First-principles data

Formula & Method & Calculated band gap [eV] & observed \\
\hline
pyrite-type RuSe$_2$ & PBE+D3(BJ) & 0.24 & band gap 0.9 eV \\